formula & space group & method & remark & energy of mixing from AlN and GaN in the Fm-3m structure [meV/atom] \\
\hline
tetragonal ordered Al$_{0.5}$Ga$_{0.5}$N & P4/mmm & vdW-DF3-opt2 & doubtful: it includes the strain energy of another functional's geometry & 34.16 \\